Calculated properties

Crystal & Space group & System & Theory & Median mean free path Λ of thermal energy carriers [nm] & Thermal-conductivity-weighted median phonon group velocity [km/s] & Median τ of heat-carrying phonons [ps] \\
\hline
Zn2Sn2SbAs3 & C2 & at 300 K & r²SCAN+rVV10 & 230 & 2.3 & 87 \\
2H-MoSe2 & P63/mmc & at 300 K & r²SCAN+rVV10 & 120 & 2.9 & 30 \\
AlInZnTe$_4$ & #82 & 300 K & r²SCAN+rVV10 & 96 & 1.8 & 50 \\
Sr2CuO2Br2 & I4/mmm & at 600 K & r²SCAN+rVV10 & 6.2 & 2.3 & 2.7 \\
SnTi$_3$O$_8$ & #3 & 600 K & DFT (r2SCAN) & 16 & 3.8 & 3.4 \\
IrNbS$_4$ & #31 & 300 K & r²SCAN+rVV10 & 71 & 2.8 & 22 \\
BaC2O2N2 & R-3c & at 600 K & DFT (r2SCAN) & 8.9 & 2.1 & 2.7 \\
half-Heusler PdScSb & #216 & 600 K & DFT (r2SCAN) & 28 & 2.4 & 10 \\
InScMn$_2$O$_6$ & #146 & 600 K & r²SCAN+U & 25 & 3.5 & 5.4 \\
AlCoFeTi & #216 & 300 K & DFT (r2SCAN) & 61 & 3.7 & 20 \\
Al$_2$BaP$_2$ & #14 & 300 K & DFT (r2SCAN) & 91 & 2.7 & 25 \\
AlIn$_3$As$_4$ & #215 & 300 K & r²SCAN+rVV10 & 260 & 2.2 & 110 \\